Calculated properties

| Compound | Space group | Case | Theory | Remark | Result |
|---|---|---|---|---|---|
| Cu2CdGeSTe3 | Cm, no. 8 | (010) slab, 12.7 Å film | BEEF-vdW | - | calculated minimum direct band gap 0.488 eV |
| BaUSi2O8 | Cmcm, no. 63 | neutral oxygen self-interstitial (O_i), 24-atom cell | PBEsol | - | largest on-site spin moment 1.067 Bohr magnetons |
| CrNi5 | P-62m, no. 189 | (10-10) slab, 11.0 Å film | r2SCAN | doubtful | E_vac − EF 4.25 eV |
| BaIn4Ga3 | P4/mmm | neutral In vacancy, 32-atom cell, from the pure elements | HSE06 | doubtful: it includes the strain energy of another functional's geometry | energy of formation 0.55 eV |
| SrPtZn | Pnma, no. 62 | - | HSEsol | - | electronic density of states near the Fermi level (within about 0.4 eV) 0.272 states/eV per atom |
| MoW3Co2Ni8Cu2 | I4/mmm, no. 139 | - | PBEsol | - | electronic density of states near the Fermi level (within about 0.4 eV) 1.560 states/eV per atom; near-EF spin polarization 0.72 %; largest on-site spin moment 0.029 Bohr magnetons; excess enthalpy over a mechanical mixture of P4/mmm W2CoNi4Cu and P4/mmm Mo2CoNi4Cu 2.767 meV per atom |
| Nb2Co | I4/mcm, no. 140 | (101) slab, 7.7 Å film | HISS+SOC | doubtful: it includes the strain energy of another functional's geometry | surface formation energy 2.88 J/m2 |
| Hf2AlN | R-3m, no. 166 | neutral aluminum self-interstitial (Al_i), 28-atom cell | TM | - | electronic density of states near the Fermi level (within about 0.4 eV) 0.432 states/eV per atom |
| ScAgCr2O8 | I-4m2, no. 119 | neutral oxygen-site vacancy (V_O) (2-fold site), 36-atom cell, from the pure elements | HSE06 | - | energy of formation 0.64 eV |
| Rh3PtGa2 | P2/m, no. 10 | neutral platinum-site vacancy (V_Pt), 24-atom cell | OFR2 | - | electronic density of states near the Fermi level (within about 0.4 eV) 0.761 states/eV per atom |
| HfPt6Ag | P4/mmm, no. 123 | neutral platinum-site vacancy (V_Pt) (next to 4 Ag and 8 Pt), 32-atom cell, from the pure elements | PET-MAD-S 1.6 (machine-learned potential) | - | energy of formation 1.33 eV |
| Bi2LaAlO6 | R3, no. 146 | - | mBJ | - | calculated Eg 3.85 eV |